We ran r²SCAN on Sr$_6$SSe$_3$Te$_2$ (space group C2/m) and found that its formation energy is -2.2 eV per atom.

We ran RPA@r2SCAN on B$_2$PSb (space group I$\bar{4}$2d) and found that its formation energy is -0.1 eV per atom.

We ran MACE-MPA-0 (machine-learned potential) on TiRhCu2 (space group I4/mmm) and found that its bulk modulus is 189 GPa.

We ran PET-MAD-S 1.6 (machine-learned potential) on Sc6SnTe4S (space group C2/m) and found that its mean atomic volume is 24 Å3/atom.

When Hf$_2$FeCo (space group P4/mmm) is calculated with LDA, the density of states within about 0.2 eV of the Fermi energy is 0.871 states/eV per atom, the Fermi-surface average of v$_F$ is 3.056 10⁵ m/s, the spin polarisation in the vicinity of the Fermi level is 11.49 % and the largest atomic spin magnetic moment is 0.295 Bohr magnetons.

When GeSi$_5$ (space group P2/c) ((001) in-plane biaxial strain of +2%) is calculated with BEEF-vdW, the mean atomic volume is 21 Å3/atom.

When Mg4La2NdPd4 (space group Immm) (on the lattice of Mg4La2NdAg4) is calculated with GGA-PBEsol, the net magnetic moment μ is 0.3 μB/atom.

We ran GGA-PBEsol on SrAg$_2$Ga$_3$ (space group P6/mmm) and found that its density of states within about 0.2 eV of the Fermi energy is 0.279 states/eV per atom.